Within vdW-DF3-opt2, Cu12Al3Ge (Im-3m) (remark: doubtful: it includes the strain energy of another functional's geometry) is found to have a ΔH_mix relative to Cu3Ge (Pm-3m) and Cu3Al (Pm-3m) of 2.336 meV atom⁻¹.